{"compound": "Pt3Ag2Cu2", "space_group": "I4mm", "method": "TPSS", "remark": "doubtful: it includes the strain energy of another functional's geometry", "formation enthalpy [eV per atom]": -0.03}
{"compound": "SnGe2Se3", "space_group": "P2_1/m", "method": "r2SCAN+rVV10", "formation enthalpy [eV per atom]": -0.28}
{"compound": "Mn2CoNi4", "space_group": "Imm2", "method": "HSE06 hybrid DFT", "remark": "doubtful: it includes the strain energy of another functional's geometry", "formation enthalpy [eV per atom]": 0.05}
{"compound": "As10Te3", "space_group": "R-3m", "method": "DFT-LDA", "remark": "doubtful: it includes the strain energy of another functional's geometry", "formation enthalpy [eV per atom]": 0.03}
{"compound": "InAl4N2As3", "space_group": "R3m", "method": "revTPSS", "remark": "doubtful: it includes the strain energy of another functional's geometry", "formation enthalpy [eV per atom]": -0.25}
{"compound": "Cd3Be2SSe4", "space_group": "R3m", "method": "GGA-PBEsol", "formation enthalpy [eV per atom]": -0.57}
{"compound": "Ir3Te4", "space_group": "R-3m", "method": "r2SCAN+rVV10", "formation enthalpy [eV per atom]": -0.09}
{"compound": "SrCaCoMoO6", "space_group": "P4_2/m", "method": "GAM", "remark": "doubtful: it includes the strain energy of another functional's geometry", "formation enthalpy [eV per atom]": -1.81}
{"compound": "Ge3SSe2Te3", "space_group": "P3m1", "method": "HSE06 hybrid DFT", "remark": "doubtful: it includes the strain energy of another functional's geometry", "formation enthalpy [eV per atom]": 0.03}
{"compound": "YS2 (yttrium disulfide)", "space_group": "P4_2/mnm", "method": "GGA-PBEsol", "formation enthalpy [eV per atom]": -1.32}
{"compound": "Zn3Sn3Se4Te2", "space_group": "C2/m", "method": "HSE06 hybrid DFT", "remark": "doubtful: it includes the strain energy of another functional's geometry", "formation enthalpy [eV per atom]": -0.29}
{"compound": "Mg2MnPN4", "space_group": "Fmm2", "method": "MACE-MPA-0 (machine-learned potential)", "formation enthalpy [eV per atom]": -0.68}
{"compound": "Mo4V5CrCo2", "space_group": "C2/m", "method": "DFT-LDA", "remark": "doubtful: it includes the strain energy of another functional's geometry", "formation enthalpy [eV per atom]": 0.00}
{"compound": "MoSn2S6", "space_group": "P-31m", "method": "rev-vdW-DF2", "formation enthalpy [eV per atom]": -0.54}
{"compound": "BiGa2AlN4", "space_group": "Aem2", "method": "optB88-vdW", "remark": "doubtful: it includes the strain energy of another functional's geometry", "formation enthalpy [eV per atom]": -0.44}
{"compound": "FeNi3Pt4", "space_group": "I4/mmm", "method": "r2SCAN meta-GGA", "remark": "doubtful: it includes the strain energy of another functional's geometry", "formation enthalpy [eV per atom]": -0.21}